Computed values

- H interstitial in amorphous In-Ga-O (In:Ga = 1:5), 180-atom sample no. 1: HISS + transition-state theory with r²SCAN prefactors (remark: a learned potential made the glass; the activation energy is too high, to judge by measurements) defect diffusivity at 100 °C in charge state +1, as log10(D in cm²/s) -20.6, defect diffusivity at 200 °C in charge state +1, as log10(D in cm²/s) -16.6, defect diffusivity at 300 °C in charge state +1, as log10(D in cm²/s) -13.9, defect diffusivity at 400 °C in charge state +1, as log10(D in cm²/s) -12.1
- gaseous SiMeEt, name: ethyl(methyl)silicon: ωB97X-D3(BJ) distance from the silicon centre to a ligand carbon atom 1.897 Å, θ_C-Si-C 98 degrees
- clean Si(111)-2×2 with adatoms, reaction SiH3CH3(g) → SiH3* + CH3* (dissociative adsorption; SiH3 goes to the Si rest atom and CH3 to the Si adatom) at an adatom and the nearest rest atom (bare Si and bare Si), 1.54 nm² cell: RPBE//r²SCAN+rVV10 (remark: r2SCAN+rVV10 missed its lab check on barriers) Ea (from the adsorbed state) 1.28 eV, transition-state energy relative to the separated reactants 1.41 eV, backward energy barrier 2.79 eV, maximum cumulative rise in energy from any state to a later one on the reaction profile, net of any dips 1.41 eV
- bare Ru(0001), surface Ru atom (bonded to 9 Ru, and to W of the adsorbate; level with the adsorbate-free surface's top heavy atom; one of 2 alike) beside the adsorbed product of the step WCl4* → WCl3* + Cl* (earlier: WCl5 dissociates at its bond to Cl), coverage 0.99 per nm²: r²SCAN+rVV10 (remark: the product may have lower forms) shortest Ru–Ru bond 2.55 Å, maximum bond distance r_max(Ru–Ru) 2.92 Å, Ru–W(ads) bond length 2.43 Å
- alpha-GeSe [Pnma], As on Ge's site: r²SCAN+rVV10 QTAIM charge of the As atom with the defect in the +1 charge state 0.57 e, QTAIM charge of the As atom with the defect in the -1 charge state 0.17 e
- amorphous oxide with a metal composition of In:Ga:Zn = 2:2:1, Zn atom (bonded to 4 O at 1.87 to 2.03 Å), defect-free, quenched sample 1: r²SCAN with semicore states (remark: such values missed their lab check; a learned potential made the glass) nuclear quadrupole coupling constant C_Q of ⁶⁷Zn -29.9 MHz
- amorphous SiO2 with 4.1 OH per nm², C atom (in CH3; bonded to 3 H, and to Si of the surface) of reacted AlMe2(OiPr) (split into C4H10AlO (on O) and CH3 (on Si)), coverage 0.69 per nm²: HSE06 ΔSCF on r²SCAN+rVV10 geometries (remark: its lab check passed, but had no case like this; one small patch, and a learned potential made the glass; the surface is metastable, as it has a lower form; other products may be lower) C 1s core-electron binding energy (CEBE) from the adsorbate-free substrate's vacuum level on a scale anchored to one measured line 290.22 eV
- low-density amorphous structure of InGaZnO4 at 5.53 grams per cubic centimetre, O atom (bonded to 1 In, 1 Ga and 1 Zn at 1.82 to 2.08 Å), defect-free, quenched sample 7: r2SCAN (remark: such values missed their lab check; a learned potential made the glass; the sign means little, as η is near 1) ¹⁷O NMR quadrupolar coupling parameter C_Q -4.48 MHz, ηQ 0.94